First-principles data

We ran r²SCAN+rVV10 on the reaction MoCl5 → MoCl4* + Cl* at a full inhibitor layer of 3-hexyne (bound by hexyne → C6H9* + ½ H2; 3.3 per nm²), less one molecule per cell, on clean molybdenum (110) surface (1.54 nm² cell) (remark: an unconfirmed saddle) and found that its Bader charge of the reacting Cl atom at the transition state is -0.61 e.